- CrAl12 (Im-3), (001) surface, 7.5 Å film: rVV10 (remark: doubtful) spin polarisation of the electronic states near the Fermi level -13.79 %
- HfIr$_2$In (I4/mmm): rev-vdW-DF2 N(E) within ~0.2 eV of E$_F$ 0.227 states/eV per atom, average Fermi velocity 8.670 10⁵ m/s
- V$_5$Se$_2$S$_2$(001) (C2/m), t$_{film}$ = 19.3 Å: HSE06 (remark: doubtful: it includes the strain energy of another functional's geometry) γ$_{surf}$ 0.66 J m⁻²
- Ru$_5$Ir$_3$AgCu (P3m1), Pd substitutional on Ir (PdIr) (site 1 of 3), with 11.1% palladium: PBEsol a 2.698 Å, cell parameter along the c axis 21.88 Å, average distance from the dopant site to its 12 nearest neighbors 2.696 Å, relative change in mean atomic volume 0.086 %
- Hf$_2$ZrNbN$_4$ (I$\bar{4}$m2), neutral N vacancy defect (VN) (next to 3 Hf, 1 Nb and 2 Zr), supercell size: 32 atoms, reference: pure elements: HSE06 (remark: doubtful: it includes the strain energy of another functional's geometry) ΔE$_f$ 2.84 eV
- BaLaAuTe3 (Cmcm), neutral Au-on-La antisite, 36-atom cell, from the pure elements: PBEsol ΔE$_f$ 5.65 eV
- Cs$_2$AgCl$_7$(010) (I4/mmm), t$_{film}$ = 15.1 Å: r2SCAN γ$_{surf}$ 0.12 J m⁻²
- fluorite-type CoSi$_2$, Cd substitutional on Co (CdCo), 1 out of 16: optB86b-vdW N(E) within ~0.4 eV of E$_F$ 0.328 states/eV per atom
- Co$_4$Ni (Immm): PBEsol mean atomic volume 10.4 Å3/atom
- V$_5$Cr$_4$(110) (I4/mmm), t$_{film}$ = 12.3 Å: r2SCAN electron work function 4.91 eV
- In$_2$GaP$_2$As(100) (I$\bar{4}$m2), t$_{film}$ = 8.2 Å: PBEsol+D3(BJ) electron affinity (EA) 4.02 eV
- AuAg$_4$Al(010) (Cmmm), t$_{film}$ = 18.8 Å: r2SCAN γ$_{surf}$ 1.11 J m⁻²
- Sr$_2$Ni$_4$Mg$_3$Zn$_3$ (Cmmm): PBEsol mean atomic volume 17.7 Å3/atom
- Hf$_3$Sn$_2$Se$_5$Te$_5$ (P1), neutral Se vacancy defect (VSe) (site 5 of 5), supercell size: 30 atoms, reference: pure elements: optB88-vdW (remark: doubtful: it includes the strain energy of another functional's geometry) ΔE$_f$ 3.20 eV
- Na$_4$SnSe$_4$(001) (P$\bar{4}$2$_1$c), t$_{film}$ = 14.5 Å: r2SCAN electron affinity (EA) 3.81 eV
- Pb$_3$SnSe$_4$(010) (C2/m), t$_{film}$ = 8.6 Å: PBEsol electron affinity (EA) 3.75 eV
- In$_8$TeS$_2$Se$_5$ (Pm): MACE-MPA-0+D3(BJ) (machine-learned potential) E$_f$ -0.49 eV per atom
- Sc$_4$PdIn$_3$ (P4/mmm): HSE06 computed E$_{gap}$ 0.00 eV
- Cd$_2$Hg$_2$SeTe$_3$ (Pmm2), Bi substitutional on Te (BiTe) (site 1 of 2), 1 out of 12: PET-OMat-S+D3(BJ) (machine-learned potential) ΔE$_{sub}$ 1.37 eV
- ordered Ag$_3$In$_{0.5}$Al$_{0.5}$ (P4/mmm): HSE06 N(E) within ~0.4 eV of E$_F$ 0.270 states/eV per atom
- IrRh2CoO8 (Cmmm), neutral Rh vacancy, 24-atom cell, from the pure elements: r2SCAN (remark: doubtful: it includes the strain energy of another functional's geometry) ΔE$_f$ 5.29 eV
- Hf$_5$TiN$_5$(100) (C2/m), t$_{film}$ = 4.7 Å: optB88-vdW N(E) within ~0.2 eV of E$_F$ 0.664 states/eV per atom
- triclinic Li6CuB4O10 (P1, triclinic), neutral vacancy on the oxygen sublattice (site 8 of 10), 42-atom cell: r2SCAN0 (remark: doubtful) computed largest E$_g$ near the Fermi energy 4.911 eV
- Li$_2$MgTiO$_4$(100) (I$\bar{4}$m2), t$_{film}$ = 4.0 Å: rigid-ion Morse (force field) γ$_{surf}$ 1.01 J m⁻²